| Formula | Case | Theory | Remark | Forward barrier [eV] |
|---|---|---|---|---|
| normal Si-N bond near the interface of a nitrided SiO₂ layer on the polar faces of 4H-SiC | 0.3 Å into the amorphous SiO2 from interface 1, the Si face, (0001), of 4H-SiC against nitrided SiO2, total charge 0, reaction: Si-N + HF → Si-F + H-N | r2SCAN meta-GGA | one path at one site in one model; an end point may not be fully relaxed; more than one step, with one saddle converged; the path dips below its start; not checked against measurements | 1.22 |